Crystal, Space group, Method, Valence spin splitting [meV], Valence spin splitting coefficient α [eV Å], Conduction spin splitting [meV], Conduction spin splitting coefficient α [eV Å]
PbCuScSe3, Cmcm, r²SCAN+SOC, 0.00, 0.00, 0.00, 0.00
K2U7O22, Pbam, r²SCAN+SOC, 0.00, 0.00, 0.00, 0.00